Computed values

With HSE06, we obtain for Tl6WO12 [R-3, rhombohedral] a computed direct band gap of 1.37 eV and a bandgap calculated with spin–orbit coupling (SOC) of 1.35 eV. With r²SCAN, we obtain for a (210)-oriented surface of orthorhombic Gd2TiO5 an ionization energy of 6.41 eV. With a learned potential, harmonic, on a structure that the potential relaxed and DFT didn't, we obtain for Y3ZrO6 [P2_1/m, monoclinic] a MLIP-predicted lowest ω_opt(Γ) (< 0 if imaginary) of 58 1/cm, a highest Γ-point phonon frequency without LO-TO splitting (machine-learning potential) of 616 1/cm, a lowest phonon frequency at cell-doubling wavevectors from a machine-learning potential (negative if imaginary) of -212 1/cm, a largest imaginary phonon frequency from a machine-learning potential (given as negative, 0 if none) of -212 1/cm and a highest phonon frequency from a machine-learned interatomic potential of 616 1/cm. With r²SCAN, we obtain for a (100)-oriented surface of rock-salt YSb [Fm-3m, cubic] a surface energy γ of 0.60 J m-2.